r2SCAN + defect scattering theory run on cobalt disilicide [Fm-3m, no. 225], Nb_{i} center (remark: not checked against measurements) finished: residual resistivity in the dilute limit = 9.44 μΩ cm per at.%
LAK + defect scattering theory run on ruthenium aluminide [Pm-3m, no. 221], off-center C on the Al site (remark: not checked against measurements) finished: residual resistivity in the dilute limit = 6.12 μΩ cm per at.%
r2SCAN + defect scattering theory run on tantalum trialuminide [I4/mmm, no. 139], O_{i} center, D0₂₂ phase (remark: not checked against measurements; only the initial slope, as a whole at.% may add far less; spin-orbit coupling would change it; another form has nearly the same energy) finished: residual resistivity in the dilute limit (averaged over directions) = 17.5 μΩ cm per at.%, residual resistivity in the dilute limit (along a) = 7.93 μΩ cm per at.%, residual resistivity in the dilute limit (along c) = 36.6 μΩ cm per at.%
RPBE + defect scattering theory run on scandium trialuminide [Pm-3m, no. 221], B_{i} center (remark: not checked against measurements) finished: residual resistivity in the dilute limit = 9.69 μΩ cm per at.%
PBEsol + defect scattering theory run on hafnium monosilicide [Pnma, no. 62], off-center Cl on the Hf site (remark: not checked against measurements; only the initial slope, as a whole at.% may add far less; spin-orbit coupling would change it) finished: residual resistivity in the dilute limit (averaged over directions) = 80.5 μΩ cm per at.%
r2SCAN + defect scattering theory run on silver [Fm-3m, no. 225], Mn_{Ag} center (remark: the functionals differ widely) finished: residual resistivity in the dilute limit = 1.85 μΩ cm per at.%
RPBE + defect scattering theory run on nickel monoaluminide [Pm-3m, no. 221], P_{Al} center (remark: not checked against measurements) finished: residual resistivity in the dilute limit = 2.90 μΩ cm per at.%
RPBE + defect scattering theory run on titanium disilicide [Cmcm, no. 63], H_{i} center (remark: not checked against measurements) finished: residual resistivity in the dilute limit (averaged over directions) = 3.59 μΩ cm per at.%
RPBE + defect scattering theory run on tungsten disilicide [I4/mmm, no. 139], Cu_{W} center (remark: not checked against measurements; only the initial slope, as a whole at.% may add far less) finished: residual resistivity in the dilute limit (averaged over directions) = 81.5 μΩ cm per at.%
LAK + defect scattering theory run on Al3Lu [Pm-3m], interstitial Al (remark: not checked against measurements; another form has nearly the same energy) finished: residual resistivity in the dilute limit = 14.0 μΩ cm per at.%
LAK + defect scattering theory run on ditantalum silicide [I4/mcm, no. 140], off-center Cl on the Ta site (remark: not checked against measurements; spin-orbit coupling would change it) finished: residual resistivity in the dilute limit (averaged over directions) = 59.4 μΩ cm per at.%
r2SCAN + defect scattering theory run on gold [Fm-3m, no. 225], off-center N on the Au site finished: residual resistivity in the dilute limit = 10.5 μΩ cm per at.%